compound & symmetry & functional & density of states within about 0.4 eV of the Fermi energy [states/eV per atom] \\
\hline
InCd₃ & Pm-3m & vdW-DF-C09 & 0.339 \\